Computed values

| Crystal | Space group | Case | Method | Remark | Energy difference ΔE with respect to the P3̄m1 ordered configuration [meV/atom] |
|---|---|---|---|---|---|
| Al₂Ta₄CN | P3̄1m, #162 | - | OFR2 | doubtful: it includes the strain energy of another functional's geometry | 4.889 |
| AlGaN2 | R-3m | - | PET-OMAD-S+D3(BJ) (machine-learned potential) | - | 5.416 |
| ScLiTe₂ | Pnnm, #58 | - | M06-SX | doubtful: it includes the strain energy of another functional's geometry | 50.03 |
| MnFe | P-6m2 | P-6m2 order with 64% unlike pairs | HISS | doubtful: it includes the strain energy of another functional's geometry | -2504 |
| TaZr₃C₂ | C2/m, #12 | - | r²SCAN+rVV10 | doubtful: it includes the strain energy of another functional's geometry | -13.02 |
| Pd2AuCuSn4 | P-31m | - | HSE06 | doubtful: it includes the strain energy of another functional's geometry | 8.632 |
| ZrTaCSn | P6₃mc, #186 | - | MACE-MPA-0 (machine-learned potential) | - | -6.017 |
| ordered Hf₀.₂₅Zr₀.₇₅P | P3m1, #156 | - | MS0 | doubtful: it includes the strain energy of another functional's geometry | -0.986 |